oxygen vacancy with incorporated chlorine near the interface between amorphous Al2O3 and the amorphous InGaZnO4 beneath it, 0.7 Å into the a-InGaZnO4 from interface 2 by DFT (r2SCAN) (remark: one site in one model; a lower structure may be missing; not checked against measurements) => Eb(Cl) at EF = EV of a-InGaZnO4 (vs. free Cl atom, Eb > 0 means bound) 1.89 eV, binding energy of Cl relative to a free Cl atom (positive if bound), Fermi level at midgap of amorphous InGaZnO4 2.65 eV, binding energy with respect to atomic Cl (positive = exothermic binding) at EF = EC of amorphous InGaZnO4 3.40 eV
an O vacancy with added Cl near the interface of amorphous SiO2 on amorphous InGaZnO4 (model 2), 1.2 Å into the amorphous InGaZnO4 from interface 1 by DFT (r2SCAN) (remark: one site in one model; the defect moves or rebonds away from this site; a nearby site is lower; a lower structure may be missing; not checked against measurements) => Eb(Cl) at EF = EV of a-InGaZnO4 (vs. free Cl atom, Eb > 0 means bound) 2.47 eV, binding energy of Cl relative to a free Cl atom (positive if bound), Fermi level at midgap of amorphous InGaZnO4 3.23 eV, binding energy with respect to atomic Cl (positive = exothermic binding) at EF = EC of amorphous InGaZnO4 3.98 eV
As dangling bond (backed by one Al, one Ga and one In) with added Cl near the interface of Al2O3 on As-terminated In0.5Ga0.5As(001), depth 0.8 Å in In0.5Ga0.5As from interface 2, between its lower As-terminated (001) face and Al2O3 by DFT (r2SCAN) (remark: one site in one model; the carrier is trapped on other atoms nearby; the site was built around H, so may be tight; a lower structure may be missing; a nearby site is lower; a lower state of another sort isn't counted; not checked against measurements) => chlorine binding energy (positive when bound, relative to the free atom) for a charge-conserving reaction at q = 0 2.43 eV
oxygen vacancy with incorporated chlorine near the interface between amorphous HfO2 and the amorphous InGa3Zn2O8 beneath it, 0.2 Å into the a-HfO2 from interface 1 by HISS (remark: one site in one model; includes a wider rearrangement of the stack; a lower structure may be missing; not checked against measurements) => Eb(Cl) at EF = EV of a-InGa3Zn2O8 (vs. free Cl atom, Eb > 0 means bound) -1.18 eV, binding energy of Cl relative to a free Cl atom (positive if bound), Fermi level at midgap of amorphous InGa3Zn2O8 0.72 eV, binding energy with respect to atomic Cl (positive = exothermic binding) at EF = EC of amorphous InGa3Zn2O8 2.63 eV
oxygen vacancy with incorporated chlorine near the interface between amorphous HfO2 and the amorphous In2O3 beneath it, 6.5 Å into the a-In2O3 from interface 1 by HISS (remark: one site in one model; not checked against measurements) => chlorine binding energy (positive when bound, relative to the free atom) for a charge-conserving reaction at q = +1 4.24 eV
oxygen vacancy with incorporated chlorine near the interface between amorphous HfO2 and the amorphous In3GaZn2O8 beneath it, 0.5 Å into the a-In3GaZn2O8 from interface 1 by DFT (r2SCAN) (remark: one site in one model; not checked against measurements) => chlorine binding energy (positive when bound, relative to the free atom) for a charge-conserving reaction at q = +1 3.91 eV, binding energy with respect to atomic Cl (positive = exothermic binding) at EF = EC of amorphous In3GaZn2O8 3.04 eV